Simulation summary

bare InP(110), Si atom (in Cl5Si2; bonded to 2 Cl and Si, and to P of the surface) of reacted Si2Cl6 (split into Cl5Si2 (on P) and Cl (on In)), coverage 0.68 per nm² by r2SCAN+rVV10 (remark: other products may be lower) -> distance from Si to its nearest bonded Cl neighbour 2.05 Å, longest Si–Cl bond length 2.09 Å, bond length d(Si-Si) 2.38 Å, Si(adsorbate)-P(surface) bond distance 2.20 Å, height h above the top non-H atom of the adsorbate-free slab 1.5 Å
hydroxylated rutile SnO2(110), with 4.7 terminal OH and 4.7 bridging OH per nm², Si atom (in Cl5Si2; bonded to 3 Cl and Si) of the adsorbed product of the step O-H* + Si2Cl6 → O-Si(SiCl3)Cl2* + HCl (SiCl3 = trichlorosilyl), coverage 0.78 per nm² by r2SCAN+rVV10 (remark: the product may have lower forms) -> distance from Si to its nearest bonded Cl neighbour 2.03 Å, longest Si–Cl bond length 2.05 Å, bond length d(Si-Si) 2.33 Å, height h above the top non-H atom of the adsorbate-free slab 3.0 Å
bare m-HfO2(001) surface, Si atom (in Cl3Si; bonded to 3 Cl, and to O of the surface) of reacted SiCl4 (split into Cl3Si (on Hf and O) and Cl (on Hf)), coverage 0.95 per nm² by r2SCAN+rVV10 (remark: the surface is metastable, as it has a lower form; includes a rearrangement of the slab; other products may be lower) -> distance from Si to its nearest bonded Cl neighbour 2.01 Å, longest Si–Cl bond length 2.08 Å, Si(adsorbate)-O(surface) bond distance 1.60 Å, height h above the top non-H atom of the adsorbate-free slab 1.7 Å